Task: estimate the HSE06 hybrid DFT result for Ge on Se's site in monoclinic As2Se3 (space group P21/c) (on the 4e site with 2 As neighbours at a mean 2.43 Å).
Answer: (0/2+) CTL above the VBM 0.51 eV and (0/2+) CTL below the CBM 1.54 eV

Q: What does r2SCAN+rVV10 give for AlMe3 adsorbed on GaN(10-10), with one F on each top Ga and one H on each top N (coverage 1.01 per nm², intact) (remark: at best metastable, as a reacted form is lower in r2SCAN+rVV10)?
A: The Bader charge on the adsorbate (net, positive for electron loss) is 0.08 e and the vacuum-level change caused by the adsorbate is 0.30 eV.

Task: estimate the r2SCAN-D4//PBE0-D3(BJ) result for the gas-phase reaction BH → B + H (remark: not checked against measurements; the program warned about an electronic state).
Answer: bond dissociation enthalpy (BDE) at 298 K 332.6 kJ mol⁻¹

Task: estimate the r2SCAN meta-GGA result for the 13 O atoms (those within 4 Å of the defect) at an O vacancy (charge 0; the missing O was bonded to 1 In, 1 Ga and 1 Zn; nearest metals Zn at 1.5 Å, Ga at 1.6 Å, In at 2.5 Å, Ga at 3.1 Å and Ga at 3.1 Å) in amorphous 1:3:2 indium-gallium-zinc oxide (remark: not checked against measurements; a learned potential made the glass).
Answer: average initial-state O 1s core-level binding energy shift relative to the same atoms in the defect-free structure 0.01 eV

Q: What does r2SCAN meta-GGA give for Cl substituting for Ni at the metastable form of the coincidence interface of Si-terminated NiSi2(111) with N-terminated TiN(111) (substituting for Ni 1.8 Å from the interface plane, one solute atom per 0.88 nm², matched at 7:12 surface cells, rotated by 10.9°, TiN strained by -2.8% and -2.8%) (remark: not checked against measurements; an idealized interface, with no sites tried inside the TiN; the clean interface may be only metastable; the solute relaxes over 1 Å off that site)?
A: The segregation energy E_seg (zero: solute substituting in bulk NiSi2, negative: bound) is -3.55 eV.

Task: estimate the harmonic transition-state theory on RPBE//rev-vdW-DF2 result for the acac-release step BH2OC(CH3)(CHC(CH3)(O))* ⟶ acac* + BH2* at the Rh(111) surface (acac: acetylacetonate) (remark: the reactant is unbound in this method, so this means little).
Answer: log10 of the forward rate constant in s⁻¹ at 200 °C 6.8, log10 of the forward rate constant in s⁻¹ at 300 °C 7.9 and log10 of the forward rate constant in s⁻¹ at 400 °C 8.6

Task: estimate the LAK on r2SCAN geometries result for an O atom (bonded to 1 In, 1 Ga and 2 Zn; 2.81 Å from the defect) at an O vacancy holding two H (charge +2; as one H on metal and a hydroxyl; the missing O was bonded to 3 In and 1 Zn; nearest metals Zn at 1.9 Å, In at 2.0 Å, In at 2.3 Å, In at 2.9 Å and Zn at 3.7 Å) in amorphous 1:1:2 indium-gallium-zinc oxide (remark: such values missed their lab check; a learned potential made the glass).
Answer: ¹⁷O C_Q -2.16 MHz

Q: What does HSE06 on r2SCAN geometries give for a Ga atom (bonded to 4 O; 3.80 Å from the defect) at interstitial H (charge +1; as a hydroxyl; nearest metals Zn at 2.3 Å, Zn at 2.4 Å, Zn at 2.5 Å, In at 2.5 Å and In at 2.7 Å) in amorphous InGaZnO4 (remark: such values missed their lab check; a learned potential made the glass)?
A: The ⁷¹Ga quadrupole coupling constant (C_Q) is 18.8 MHz.

Q: What does B2GP-PLYP-D3(BJ)//ωB97X-D3(BJ) give for the Se⁺ + SiH3 + 2e⁻ product channel in the electron ionization of gas-phase Se(SiH3) (remark: not checked against measurements)?
A: The thermochemical threshold at 0 K is 12.75 eV.

Task: estimate the HSE06 hybrid DFT result for a P_Si center in beta-Si3N4 (space group P63/m) (charge 0, spin 1/2, about C1 symmetry, nucleus: Si with 4 N at 1.73 Å, 4.9 Å from the atom with the most spin) (remark: this charge is never the stable one; the isotropic part lacks core polarization).
Answer: weakest principal silicon-29 hyperfine coupling -33.2 MHz, ²⁹Si A-tensor principal component of second-largest magnitude -33.4 MHz and ²⁹Si principal hyperfine coupling constant of largest magnitude -38.9 MHz

Task: estimate the GGA-PBEsol result for the band of the umbrella of CH3 bonded to Si (3 modes per cell) at the reacting site after the step N-H* + SiMe3(NMe2) → N-SiMe3* + HNMe2 on Si(100)-(2×1), with one NH2 and one H on each dimer, and every NH2 on the same side of the row (1.2 nm² cell) (remark: the product may have lower forms).
Answer: intensity-weighted mean harmonic frequency 1201 cm⁻¹

Q: What does r2SCAN+rVV10 give for HfO2 in the tetragonal P42/nmc structure with Dy replacing 6.25% of the cations, charge-balanced by vacancies on 1.56% of the O sites (stress-free, one quasi-random Hf30Dy2O63 cell)?
A: The effective coordination number of Dy is 7.8, the average bond distance of Dy to its bonded neighbors is 2.323 Å, the effective coordination number of Hf is 6.7, the average bond distance of Hf to its bonded neighbors is 2.141 Å, the effective coordination number of O is 3.4 and the average bond distance of O to its bonded neighbors is 2.151 Å.

Task: estimate the rev-vdW-DF2 result for the reaction HF* → F* + H* on Al-terminated θ-CuAl2(001) precovered with 10.9 F per nm² (1.46 nm² cell) (remark: the layer has a lower arrangement that the search missed; the barrier may be too high, as the path starts above the reactants' lowest state; the surface itself rearranges; counts from the reactant's rearranged layer; the top may be too high, as its layer is in a higher form than the reactant's; the search may have missed a lower arrangement of the layer; may include a further rebuilding of the surface; the saddle is mainly another motion than the bond's breaking).
Answer: F-H bond length in the transition state (breaking bond) 0.95 Å, rigid-slab imaginary frequency at the first-order saddle point, given as a positive number 48 cm⁻¹ and change in forward activation energy on including zero-point energy -0.03 eV

Task: estimate the RPBE result for C (space group Fd-3m) (in shear on (001) along [100], other stresses relaxed).
Answer: τ_true(γ = 1.4%) 7.63 GPa, τ_true(γ = 3.5%) 19.0 GPa, τ_true(γ = 7%) 37.6 GPa, τ_true(γ = 10.5%) 55.3 GPa, τ_true(γ = 14%) 71.8 GPa and τ_true(γ = 17.5%) 86.7 GPa

Task: estimate the r2SCAN+rVV10 result for the reaction Ta(NtBu)(NMe2)3 → Ta(NtBu)(NMe2)2* + NMe2* (Ta(NtBu)(NMe2)3 = (tert-butylimido)tris(dimethylamido)tantalum) on bare Mo(110) (1.12 nm² cell) (remark: not checked against measurements).
Answer: reaction energy from the separated reactants to the adsorbed products -4.50 eV

Task: estimate the optB88-vdW//rev-vdW-DF2 result for an adlayer of atomic W on Si-terminated tetragonal WSi2(112) (1.24 nm² cell) (remark: not checked against measurements; at best metastable in rev-vdW-DF2).
Answer: adlayer formation energy per adsorbate at 18.5/nm², with bulk W as the reference state 0.87 eV

Task: estimate the HSE06 hybrid DFT result for an O atom (bonded to 3 Hf at 2.08 to 2.13 Å; 2.1 Å from the defect's centre; 5.2 Å into the amorphous HfO2 from the interface) at an O vacancy (charge +2; 5.5 Å into the amorphous HfO2 from the interface) in a stack of all-amorphous HfO2-on-SiO2 stack (remark: one small model of the interface).
Answer: ground-state IAO charge of O -0.79 e

Q: What does r2SCAN-D4//ωB97X-D3(BJ) give for the gas-phase dissociative ionization e⁻ + Sn(NEtMe) → Sn⁺ + NEtMe + 2 e⁻ (remark: not checked against measurements)?
A: The thermochemical threshold at 0 K is 9.65 eV.

Task: estimate the rev-vdW-DF2 result for splitting of chemisorbed AlH2F into adsorbed AlH2 and a fluorine adatom on Al-terminated Al3Ti(110) (remark: this method missed its lab check).
Answer: barrier height from the adsorbed reactant to the transition state 0.57 eV and transition-state energy relative to the gas-phase reactant -1.27 eV

Task: estimate the optB88-vdW//rev-vdW-DF2 result for the surface reaction cyclo[C(CH2CH3)(SiCl3)CHCHCHCH]* → cyclo[C(CH2CH3)(SiCl2)CHCHCHCH]* + Cl* on a CsCl-type RuSi(110) surface terminated by both Ru and Si (remark: the same calculation in rev-vdW-DF2 missed its lab check).
Answer: barrier height from the adsorbed reactant to the transition state 0.66 eV and transition-state energy relative to the gas-phase reactant -0.26 eV

Q: What does HSE06 hybrid DFT give for an N dangling bond (backed by two Si) with added H near the interface of Si3N4 on Si(001) (0.6 Å into the amorphous Si3N4 from interface 2) (remark: one site in one model)?
A: The total spin magnetic moment (q = 0) is 0.00 Bohr magnetons.

Q: What does HSE06 on r2SCAN+rVV10 geometries give for the polar Pca2₁ phase of HfO2 with 6.25 cat.% Yb and compensating vacancies on 1.56% of O sites (stress-free, one quasi-random Hf30Yb2O63 cell, lowest unconstrained path found for polarization reversal in 32 formula units) (remark: 4f levels left out)?
A: The theoretical band gap (at the transition state) is 4.92 eV.

Q: What does PBEsol (partly with r2SCAN force constants) + T-matrix and Boltzmann transport give for Li on In's site in zinc-blende InP (space group F-43m) (charge -2, no free-carrier scattering, 1e20 defects/cm³) (remark: the same calculation in r2SCAN missed its lab check on dopants that give free carriers; the defect's scattering is probably a little low; the change in the bonds probably reaches beyond the atoms calculated)?
A: The drop in κ_lat at T = 300 K is 63 % and the increase in thermal resistivity at 300 K is 33 m K/kW.

Task: estimate the r2SCAN on r2SCAN+rVV10 geometries result for a surface Si atom (bonded to 3 O, and to O of the adsorbate; 1.0 Å below the adsorbate-free surface's top heavy atom) beside reacted benzaldehyde (inserted into a surface Si-O bond) on dried amorphous SiO2, with strained, exposed Si and 1.4 free OH per nm² (coverage 0.69 per nm²) (remark: one small patch, and a learned potential made the glass; the surface is metastable, as it has a lower form; other products may be lower).
Answer: Bader effective charge of silicon in the ground state 3.22 e and Bader charge on core-ionised Si, counting the hole's positive charge 3.45 e